Simulation summary

PBE0-D3(BJ) on r2SCAN+rVV10 geometries run on sp²-bonded a-BN, reaction B-N + NH3 → B-NH2 + H-N of one molecule with one B-N bond, attack on the B of one BN3 unit, at a 1.51 Å bond selected for a low-lying TS and product, leaving N shared by 3 B at 105° and 135° to that bond (remark: the glass is a bond-switching model; the molecule is no longer intact at the start) finished: calculated supercell band gap at Γ with the unreacted molecule nearby = 4.13 eV
DFT (r2SCAN) run on AlAs, Zn_Al center, charge state -1 finished: direction-independent on-site spring constant k of zinc = 6.6 eV/Å²
DFT (r2SCAN) run on heavily Ge-doped ZnO (P6₃mc) at a doping level of 8.8×10²⁰ cm⁻³ (2.08% of Zn replaced), periodically repeated neutral dopants, lattice constants fixed at the undoped r2SCAN values, no SOC (remark: the same calculation in HSE06 missed its lab check) finished: calculated ΔEg on doping (host-like band edges) = -0.131 eV
HSE06 on r2SCAN+rVV10 geometries run on Pca2₁ ZrO2 with 12.5% Al on cation sites and 6.25% F on anion sites, stress-free, one Zr28Al4O60F4 SQS, homogeneous ferroelectric reversal along the tetragonal-mediated path (remark: not checked against measurements; the polar phase is strongly distorted; a more distorted form of the stress-free polar phase is lower) finished: energy barrier to polarisation reversal, ΔEb = 33.9 meV per formula unit
r2SCAN-D4//ωB97X-D3(BJ) run on gas-phase dissociative ionization e⁻ + FeMe → Fe⁺ + CH3 + 2 e⁻ (remark: not checked against measurements; a ground state's spin is unsure) finished: thermochemical threshold at 0 K = 9.85 eV
PBE0-D3(BJ)//ωB97X-D3(BJ) run on e + CH2FBr → Br + CH2F+ + 2e (dissociative ionization, gas phase) finished: thermochemical threshold at 0 K = 12.07 eV
RPBE on r2SCAN+rVV10 geometries run on Al single atom on defective free-standing 1H-MoS2 monolayer with a four-atom vacancy (1 Mo + 3 neighbouring S) cut from the upper side (remark: the same calculation in r2SCAN+rVV10 missed its lab check) finished: binding energy at the most stable site, relative to the free atom (positive = bound) = 3.94 eV, relative energy of the deepest site (zero: adatom on pristine sheet) = -2.95 eV
r2SCAN+rVV10 run on vacancy-compensated Gd-doped Pca2₁ ZrO2, Gd on 6.25% of cation sites and vacancies on 1.56% of O sites, -1% biaxial strain relative to the polar phase's (111) plane, lowest-energy orientation for this phase, one Zr30Gd2O63 SQS cell finished: effective coordination number (ECN) of Gd = 7.0, mean bond distance of Gd to its bonded neighbours = 2.321 angstrom, effective coordination number (ECN) of Zr = 6.6, mean bond distance of Zr to its bonded neighbours = 2.138 angstrom, effective coordination number (ECN) of O = 3.4, mean bond distance of O to its bonded neighbours = 2.143 angstrom